Computed values

ordered Nb<sub>0.5</sub>Ta<sub>0.5</sub>Si<sub>2</sub> (F222, no. 22) by rev-vdW-DF2 -> DOS within ~0.4 eV of E<sub>F</sub> 0.312 states/eV per atom
SnPb (P4/mmm, no. 123), 1:1 superlattice by LAK -> isotropically averaged Drude plasma energy 7.946 eV, in-plane Drude plasma frequency 8.337 eV, c-axis Drude plasma frequency 7.098 eV, ρ<sub>0λ</sub> averaged over transport directions 9.972 10⁻¹⁶ Ω m², (ρλ)_ab 9.186 10⁻¹⁶ Ω m², ρλ along the c-axis 12.03 10⁻¹⁶ Ω m²
ordered In<sub>0.25</sub>Ga<sub>0.25</sub>Al<sub>0.5</sub>N (P3m1, no. 156), 3:3 superlattice by GGA-PBEsol -> V/N 11.9 Å3/atom
TaS2, sheet, two layers, turned 180°, S over a hollow by rev-vdW-DF2 -> DOS within ~0.2 eV of E<sub>F</sub> 0.746 states/eV per atom
MgZnCd2Te4 (P-4m2), 1 + 1 superlattice by GLLB-SC -> direction-averaged hole mass m<sub>h</sub> (harmonic mean) 0.280 m_e
ordered Zr<sub>0.5</sub>Ti<sub>0.5</sub>Si (Pmn2<sub>1</sub>, no. 31) by GGA-PBEsol -> lattice parameter a 3.702 Å, b lattice parameter 6.696 Å, lattice constant c 5.140 Å, ρ 5.090 g/cm^3, mean nearest-neighbour distance 2.526 Å, average distance between Ti and its 7 nearest neighbours 2.631 Å
CoBr<sub>2</sub>, freestanding sheet, parallel-stacked bilayer, Br on top of Br by rev-vdW-DF2 -> largest single-site spin moment (m<sub>max</sub>) 2.423 Bohr magnetons, binding energy per unit area between the two layers 0.162 J/m²
La<sub>2</sub>MnCoSiGe (Pm, no. 6), 2:2 superlattice by SevenNet-l3i5 (machine-learned potential) -> Hill shear modulus 21.63 GPa, aggregate Young's modulus Y (VRH) 57.25 GPa
ordered In<sub>0.5</sub>Ga<sub>0.5</sub>Te, freestanding sheet, parallel-stacked bilayer, Te on top of Te by PET-MAD-S 1.6+D3(BJ) (machine-learned potential) -> binding energy per unit area between the two layers 0.151 J/m²
H<sub>2</sub>Cd<sub>2</sub>O<sub>2</sub>BrCl (P3m1, no. 156), 1:1 superlattice by SevenNet-l3i5 (machine-learned potential) -> bulk modulus B 32 GPa
Ge<sub>2</sub>SbBiSe<sub>5</sub>, freestanding sheet, two monolayers in the same orientation, selenium above antimony by HSE -> computed minimum direct energy gap 0.757 eV
ordered Cs<sub>0.5</sub>Rb<sub>0.5</sub>SnBr<sub>3</sub> (P4/mmm, no. 123), 1:1 superlattice by DFT-LDA -> heat of formation -1.46 eV/atom
ordered Rb<sub>0.5</sub>K<sub>0.5</sub>Cl (P4/mmm, no. 123), 2:2 superlattice by RPBE -> V/N 32.8 Å3/atom
HfS<sub>2</sub>, freestanding sheet, parallel-stacked bilayer, S on top of S by HSE06@PBE -> computed band gap 2.01 eV
Al<sub>3</sub>SbAs<sub>2</sub> (P3m1, no. 156) by GGA-PBE -> computed band gap 0.58 eV
Ga<sub>2</sub>ScAlAs<sub>4</sub> (Pc, no. 7), 2:2 superlattice by DFT-LDA -> electron band mass 0.06 m_e
ordered Ba<sub>0.5</sub>Sr<sub>0.5</sub>O<sub>2</sub> (Amm2, no. 38), 1:1 superlattice by TPSS -> computed band gap 2.79 eV
ordered ZnTe<sub>0.25</sub>Se<sub>0.25</sub>S<sub>0.5</sub> (Pm, no. 6), 2:2 superlattice by SevenNet-l3i5 (machine-learned potential) -> bulk modulus B 57 GPa
CdZnO2 (P-4m2) by r2SCANh -> computed band gap 1.17 eV
Ir2Au3 (Immm) by GGA-PBEsol -> heat of formation 0.43 eV/atom
SnS<sub>2</sub>, freestanding sheet, bilayer, one layer rotated by 180°, S directly above S by DFT-LDA -> computed band gap 1.26 eV
WSe2, sheet, two layers, turned 180°, Se over a hollow by HSE -> computed band gap 2.03 eV
PtPdTe<sub>2</sub>SeS (Pm, no. 6), 2:2 superlattice by r²SCAN (remark: doubtful: it includes the strain energy of another functional's geometry) -> heat of formation -0.33 eV/atom
ordered In<sub>0.5</sub>Ga<sub>0.5</sub>Sb (P3m1, no. 156) by PET-OMat-S (machine-learned potential) -> V/N 33.4 Å3/atom